DFT results

RPBE run on InCd2Sb5 [C2/m], (20-1) surface plane (remark: perhaps lowered by a distortion) finished: surface energy = 0.14 J/m²
r²SCAN run on TaCuGa2 [I4/mmm], (101) surface finished: surface energy = 1.41 J/m²
r²SCAN run on Ti3NiAl2N [Fd-3m], (111) surface, no spin finished: surface energy = 2.22 J/m²
r²SCAN run on Ti7HfCa8O24 [I4/m], (121) surface plane finished: surface energy = 1.26 J/m²
r²SCAN run on filled beta-Mn-type Ni2Mo3N, (221) surface plane, no spin finished: surface energy = 2.84 J/m²
r2SCAN+D4 run on GeSiTe3 [P-31m], (0001) surface plane finished: surface energy = 0.14 J/m²
r²SCAN run on Au7CaBa12 [R-3], (4-1-32) surface plane finished: surface energy = 0.36 J/m²
r²SCAN run on CuZnS2 [I-42d], (100) surface finished: surface energy = 0.62 J/m²
r2SCAN+rVV10 run on InMgAgSe3 [Cm], (51-2) surface plane finished: surface energy = 0.52 J/m²
r2SCAN+rVV10 run on InZr2Sc [I4/mmm], (100) surface plane finished: surface energy = 1.69 J/m²
r²SCAN run on μ-Fe7Mo6, (10-11) surface plane finished: surface energy = 2.84 J/m²
r²SCAN run on Zn2PtHf [Fm-3m], (331) surface plane (remark: perhaps lowered by a distortion) finished: surface energy = 1.34 J/m²